Within PBE, GeSi6C7 in I-4m2 (remark: doubtful) is found to have a mean electron mass of 0.33 electron masses.

ZrSn3S8 in R-3m (-2% uniaxial strain along [0001]) was studied in PBE, where its mean electron mass equals 0.47 electron masses.

Within PBEsol, Hg6Se3TeS2 in P2 is found to have a mean electron mass of 0.30 electron masses.

Within PBE, jadeite (NaAlSi2O6) in C2/c (-0.75% biaxial strain in the (001) plane) is found to have a mean electron mass of 0.43 electron masses.

Within r2SCAN, Y2Ti2O5Se2 in I4/mmm (at 4 GPa) is found to have a mean electron mass of 0.85 electron masses.

Within GLLB-SC, ZnSnO2 in P4mm (at 1.5 GPa) is found to have a mean electron mass of 0.55 electron masses.

GaAlO3 in R3c (at 10 GPa) was studied in PBEsol, where its mean electron mass equals 0.35 electron masses.

LiCuIBr in P3m1 was studied in optB88-vdW, where its mean electron mass equals 0.23 electron masses.

Within PBEsol, WSe3 in P4/ncc is found to have a mean electron mass of 0.32 electron masses.

Within PBE+D3(BJ), Zn2SnSiO6 in R3 (+0.8% biaxial strain in the (0001) plane) is found to have a mean electron mass of 0.25 electron masses.

cubic ZrO2 (at 5 GPa) was studied in mBJ, where its mean electron mass equals 1.03 electron masses.

Within rVV10, PbZnS2 in P6_3mc (on the lattice of PbZnSe2) is found to have a mean electron mass of 0.36 electron masses.

Within PBEsol, a 2D sheet of W2S3Se (remark: doubtful) is found to have a mean electron mass of 0.39 electron masses.

Ca3HfZr2O9 in Cmmm was studied in PBE, where its mean electron mass equals 0.55 electron masses.

Within PBEsol, Ga3AlO6 in Cm is found to have a mean electron mass of 0.26 electron masses.

Within PBEsol, InGaPAs in P-4m2 (-0.75% biaxial strain in the (001) plane) is found to have a mean electron mass of 0.03 electron masses.